Computed values

r²SCAN predicts that the 193Ir Mössbauer parameters of IrMoNi (P2₁/m) has a QS(Ir) of -1.27 mm/s, a Vzz at the Ir nucleus of -7.68 ×10²¹ V/m² and an Ir quadrupolar asymmetry parameter ηQ of 0.65. GW (G₀W₀@r2SCAN) gives La₂Zr₂O₇ (lanthanum zirconium oxide) (Cmc2₁) a calculated band-gap energy of 5.78 eV. HSE06+SOC predicts that p-type conduction in CaSb₄Te₇ (P3̄m1) has a Seebeck coefficient (1e+18 cm⁻³ doping, 900 K) of 13 μV/K. r2SCAN with HSE06 band edges predicts that a lutetium interstitial in Lu₃Al₅O₁₂ (lutetium aluminum garnet) (Ia3̄d) (in the growth that favours it most) (remark: further charges may be stable) has an E_form at the VBM (q = +2) of -0.86 eV. r2SCAN+rVV10 gives IrLaSb₂ (Cmmm) a Vzz at the La nucleus of 3.12 ×10²¹ V/m², a La quadrupolar asymmetry parameter ηQ of 0.32, a magnitude of e²qQ/h at the La site of 15.6 MHz, a highest La NQR frequency of 3.30 MHz, a Vzz at the Ir nucleus of 37.2 ×10²¹ V/m² and an Ir quadrupolar asymmetry parameter ηQ of 0.40. r²SCAN predicts that Ruᵢ diffusion in corundum aluminium oxide (R3̄c) (+2 charge state) (remark: only the highest hops were relaxed with spin polarisation; At the saddle of hop 2, ⟨S²⟩ is above 1, so a quintet or higher spin is mixed in too) has a migration barrier at least along [0 0 1] of 4.34 eV. G₀W₀@PBE gives CuGeLa₃Se₇ (P6₃) (on the r2SCAN+rVV10 structure) a calculated lowest direct bandgap of 2.32 eV. In the lab, it shows a band gap of 2.0 eV (hexagonal, approximate value). r2SCAN shifted to the HSE06 gap gives Ag3ClF3 (P-1) a direct absorption coefficient at 589 nm of 39 per μm.